Q: What does r2SCAN meta-GGA give for PtRhCo<sub>8</sub> (P4/m) ((001)-plane biaxial strain: +1%)?
A: The magnetic moment is 1.67 μB/atom.

Q: What does DFT (PBEsol) give for FeCu<sub>2</sub> (Fmmm) (remark: not the ground state)?
A: The magnetic moment is 0.00 μB/atom.

Task: estimate the DFT-LDA result for MoRuCoAl (Pmmm).
Answer: magnetic moment 0.35 μB/atom

Q: What does PBEsol+SOC give for Ba<sub>3</sub>Fe<sub>2</sub>GeO<sub>9</sub> (P-3m1)?
A: The magnetic moment is 0.53 μB/atom.

Task: estimate the r2SCANh result for Ta<sub>2</sub>VO<sub>6</sub> (P4<sub>2</sub>/mnm) ((100)-plane biaxial strain: +1%) (remark: not the ground state).
Answer: magnetic moment 0.33 μB/atom

Q: What does r2SCAN meta-GGA give for Co<sub>7</sub>Ni<sub>2</sub>Cu (P3m1) (under 8 GPa pressure)?
A: The magnetic moment is 1.37 μB/atom.

Task: estimate the GAM result for SrNiMnGe2 (I-4m2).
Answer: magnetic moment 0.71 μB/atom

Q: What does r2SCAN meta-GGA give for Ca<sub>4</sub>Co<sub>3</sub>Ir<sub>3</sub>Pb<sub>2</sub> (R-3m) ((0001)-plane biaxial strain: +1%)?
A: The magnetic moment is 0.39 μB/atom.

Q: What does DFT (PBEsol) give for Co<sub>4</sub>Pt<sub>5</sub>Cd (P4/mmm)?
A: The magnetic moment is 0.90 μB/atom.

Q: What does AM05 give for UNiP<sub>2</sub> (P4/nmm)?
A: The magnetic moment is 0.25 μB/atom.

Q: What does r2SCAN meta-GGA give for Ca<sub>3</sub>Fe<sub>2</sub>O<sub>5</sub>Cl<sub>2</sub> (I4/mmm)?
A: The magnetic moment is 0.78 μB/atom.

Q: What does M06-SX give for BaIrPtO<sub>6</sub> (P312)?
A: The magnetic moment is 0.33 μB/atom.

Q: What does DFT (PBEsol) give for CuTaVO<sub>6</sub> (P-1) (ordered, space group P-1, 33% unlike pairs) (remark: not the ground state)?
A: The magnetic moment is 0.11 μB/atom.

Task: estimate the revTPSS result for MgLa2CrO6 (R-3) (+1.6% biaxial strain in the (0001) plane).
Answer: magnetic moment 0.20 μB/atom

Task: estimate the DFT-LDA result for CrAu<sub>4</sub> (I4/m) (spin-parallel state).
Answer: magnetic moment 0.69 μB/atom

Task: estimate the TM result for Pt2PdFe9 (P4/mmm) (-1% uniaxial strain along [001]).
Answer: magnetic moment 2.11 μB/atom